crystal & space group & system & theory & remark & γ_surf [J/m²] \\
\hline
PdGeO4 & P21/c & (11-1) surface & r²SCAN & - & 1.20 \\
CoPd5Si3 & Amm2 & (131) surface, no spin & GGA-PBEsol & - & 1.72 \\
AlCo2Mn5 & P4/mmm & (113) slab & r²SCAN & - & 2.10 \\
K4PbO5 & P-1 & (011) slab & r²SCAN & - & 0.36 \\
Ra2Ba3AuSb3 & P63/mcm & (0001) surface & r²SCAN & - & 0.44 \\
CoLaC & P42/mmc & (113) slab, spin polarisation off & GGA-PBEsol & - & 1.37 \\
CuAl2-type Mn2B & - & (312) slab & r²SCAN & - & 2.61 \\
PbNa4O4 & Cmcm & (221) slab & r²SCAN & - & 0.63 \\
BiTlKF6 & Pmmm & (010) slab & r²SCAN & - & 0.23 \\
pretulite (ScPO4) & - & (310) slab & r²SCAN & - & 0.92 \\
Cr4LiSe5 & I4/m & (310) slab & r2SCAN+rVV10 & - & 0.62 \\
VNbTi2 & Imm2 & (112) slab & r²SCAN & - & 2.11 \\
In2CdGeAs4 & P-42m & (210) slab & r2SCAN+rVV10 & - & 0.75 \\
MnCo2Si & Cmcm & (221) slab & r²SCAN & - & 2.36 \\
Si3B22C4 & Cm & (001) slab & r²SCAN & may be polar & 2.43 \\
In2Tl4TeSe4 & Cmc21 & (001) slab & r2SCAN+rVV10 & - & 0.28 \\
CsCuGeS4 & P42/mnm & (112) surface & r²SCAN & - & 0.23 \\
WZnN2 & P3m1 & (10-15) slab & r²SCAN & may be polar & 2.12 \\
FeIn2AlO6 & P-6m2 & (11-20) surface & r2SCAN+U & - & 1.39 \\
MnCdGeO4 & P4122 & (001) slab & r2SCAN+U+rVV10 & - & 1.10 \\
Hg2PbF6 & P321 & (10-11) slab & r²SCAN & - & 0.33 \\
CoRe3 & Pm-3n & (321) slab, spin polarisation off & GGA-PBEsol & - & 3.42 \\
BeCN2 & I-4m2 & (100) surface & r²SCAN & - & 0.51 \\
Co3MnHf4 & Im-3m & (111) slab & r2SCAN+rVV10 & - & 2.76 \\